Computed values

Within r²SCAN+rVV10, WC-type ZrTe(10-11) on top of orthorhombic LaYO3(110) (remark: this method failed a lab check: work of separation) is found to have a work of separation of 1.80 J/m².
Within r²SCAN with HSE06 band edges, a-Al2O3 with an Y3Hf overlayer (remark: a learned potential made the glass; doubtful) is found to have a hole barrier of 4.992 eV.